Simulation summary

r2SCAN meta-GGA predicts that orthorhombic BaPdP2O7 [Pnma, #62] has a hole mass (along b) of 0.36 m_e.

r2SCAN meta-GGA gives Sr2Au2Ga [C2/c] an elastic constant (C46) of 3.0 GPa.

r2SCAN+rVV10 shifted to the HSE06 gap predicts that hexagonal Fr4K2BiSb [P-6m2, #187] has a calculated onset above band gap of 0.35 eV, an onset of direct absorption at 10 per μm of 1.64 eV, a direct absorption at 589 nm of 18 per μm and an efficiency of an ideal solar cell 0.5 μm thick by direct absorption of 4.8 %.

r2SCAN+rVV10 gives trigonal Th(HPO3)2 [P-3m1, #164] a distance to the next valence band of 0.40 eV.

r2SCAN meta-GGA gives cubic AgRh2S4 [Fd-3m, #227] a mean Bader basin volume (Ag) of 21.1 Å³, a mean Bader basin volume (Rh) of 14.1 Å³ and a mean Bader basin volume (S) of 19.8 Å³.

r2SCAN meta-GGA predicts that monoclinic Ba2TeO5 [C2/c, #15] (remark: elastically unstable) has an elastic constant (C44) of 2.4 GPa, an elastic constant (C55) of 56.8 GPa, an elastic constant (C66) of 42.7 GPa, an elastic constant (C15) of -14.0 GPa, an elastic constant (C25) of 7.5 GPa and an elastic constant (C35) of -9.4 GPa.

r2SCAN meta-GGA gives tetragonal Sr2CoScAsO3 [P4/nmm, #129] (remark: metallic, and in good metals electrons carry most of the heat) a bulk over shear modulus of 1.75, a longitudinal sound speed of 5.80 km/s, a transverse sound speed of 3.30 km/s, a mean sound speed of 3.67 km/s, a Debye temperature of 435 K and a minimum lattice thermal conductivity of 1.1 W/(m K).

r2SCAN+rVV10 gives triclinic C16H10ClNO2 [P-1, #2] a mean Bader basin volume (C) of 10.1 Å³, a mean Bader basin volume (H) of 6.1 Å³, a mean Bader basin volume (O) of 18.0 Å³, a mean Bader basin volume (N) of 13.1 Å³ and a mean Bader basin volume (Cl) of 28.5 Å³.

r2SCAN meta-GGA predicts that tetragonal Hf2ZrNi [P4/mmm, #123] has a mean Bader charge (Hf) of 0.54 e, a mean Bader charge (Zr) of 0.39 e and a mean Bader charge (Ni) of -1.46 e.

r2SCAN meta-GGA predicts that monoclinic Y2AgGa3 [Cm, #8] has a net magnetic moment of 0.09 μB/atom.

r2SCAN meta-GGA gives orthorhombic Mg3Cu2Ga3 [Cmcm, #63] a mean Bader charge (Mg) of 1.57 e, a mean Bader charge (Cu) of -0.99 e and a mean Bader charge (Ga) of -0.91 e.

r2SCAN meta-GGA gives monoclinic CuZn2SeO6 [C2/c, #15] a net magnetic moment of 0.00 μB/atom.

r2SCAN shifted to the HSE06 gap gives CaGeIrO5 [C2/c] a refractive index at 589 nm (along c) of 2.72, a refractive index at 589 nm (perpendicular to the bc plane) of 2.02 and a refractive index at 589 nm (along b) of 2.08.

HSE06 hybrid DFT predicts that orthorhombic TlTaSe3 [Pnma, #62] has a calculated band gap of 0.63 eV.

r2SCAN meta-GGA predicts that cubic BaCaZnSn [F-43m, #216] has a gap slope with pressure of -44.2 meV/GPa, a calculated gap slope with log volume of 1.40 eV, a calculated least direct gap slope with log volume of 0.88 eV and a hydrostatic bulk modulus of 31.7 GPa.

r2SCAN+rVV10 gives C6I2F4 [P21/c] an electrons per atom (filled shells, C 2p) of 2.3, a band centre from the valence band top (filled shells, C 2p) of -5.69 eV, an electrons per atom (filled shells, I 5p) of 4.8, a band centre from the valence band top (filled shells, I 5p) of -1.80 eV, an electrons per atom (filled shells, F 2p) of 5.2 and a band centre from the valence band top (filled shells, F 2p) of -6.37 eV.

r2SCAN+rVV10 gives the 121Sb Mössbauer spectrum of orthorhombic Ba3Sb [Pnma, #62] an isomer shift against InSb (Sb) of 1.04 mm/s, a quadrupole coupling (Sb) of 2.82 mm/s, a field gradient Vzz (Sb) of -6.44 ×10²¹ V/m² and a field gradient's asymmetry (Sb) of 0.82.

r2SCAN meta-GGA predicts that cubic CrFeAs [F-43m, #216] has a states at the Fermi level per eV per atom of its element (Cr 3d) of 0.38, a states at the Fermi level per eV per atom of its element (Fe 3d) of 0.72, a states at the Fermi level per eV per atom of its element (As 4s) of 0.014 and a states at the Fermi level per eV per atom of its element (As 4p) of 0.12.

r2SCAN meta-GGA predicts that hexagonal Mg14ZrSn [P-6m2, #187] has an electrons outside the atoms per formula unit of 0.30.

r2SCAN + SOC gives Cs2Cd2SnTe4 [C2/m] a valence spin splitting of 0.00 meV, a valence spin splitting coefficient α of 0.00 eV Å, a conduction spin splitting of 0.00 meV and a conduction spin splitting coefficient α of 0.00 eV Å.

r2SCAN+rVV10 predicts that Ca2ScHfBi4 [P2/m] has a plasma frequency of 2.95 eV, a rms Fermi velocity of 6.28 ×10⁵ m/s, a resistivity times mean free path of 37.6 ×10⁻¹⁶ Ω m², a lowest plasma frequency of 2.26 eV, a highest plasma frequency of 3.25 eV and a resistivity times mean free path along best axis of 30.2 ×10⁻¹⁶ Ω m².

r2SCAN meta-GGA gives trigonal BaCaPt2Zn2 [P-3m1, #164] a colour CIELAB (L*) of 78, a colour CIELAB (a*) of -1, a colour CIELAB (b*) of 5 and a colour CIELAB (C*) of 5.

r2SCAN+rVV10 predicts that rhombohedral RbTbSeS [R3m, #160] has a distance to the next valence band of 0.00 eV.

r2SCAN meta-GGA gives monoclinic RuS3O9 [Cc, #9] a distance to the next valence band of 0.00 eV.